Task: estimate the PBEsol ΔSCF on r2SCAN+rVV10 geometries result for a Sn atom (in C6H18N3Sn; bonded to 3 N) of reacted Sn(NMe2)4 (split into C6H18N3Sn (on In) and C2H6N (on P)) on pristine InP (110) facet (adsorbed at an areal density of 0.68/nm²) (remark: not checked against measurements; other products may be lower).
Answer: core-level shift ΔE<sub>B</sub> of Sn 3d5/2 referenced to Sn bonded to 4 N in isolated TDMASn molecules -0.94 eV

Q: What does r2SCAN ΔSCF on r2SCAN+rVV10 geometries give for a Sn atom (in C6H18N3Sn; bonded to 3 N, and to Si of the surface) of the adsorbed product of the step Si-H* + Sn(NMe2)4 → Si-Sn(NMe2)3* + HNMe2 on H-terminated Si<sub>0.5</sub>Ge<sub>0.5</sub>(100)-(2×1) (one H per dimer atom) (adsorbed at an areal density of 0.82/nm²) (remark: not checked against measurements; one random arrangement of the alloy; the product may have lower forms)?
A: The core-level shift ΔE<sub>B</sub> of Sn 3d5/2 referenced to Sn bonded to 4 N in isolated TDMASn molecules is -1.32 eV, the initial-state part of the Sn 3d5/2 shift (relative to Sn bonded to 4 N in gaseous Sn(NMe2)4) is 0.29 eV and the final-state (screening) part of the Sn 3d5/2 shift (relative to Sn bonded to 4 N in gaseous Sn(NMe2)4) is -1.61 eV.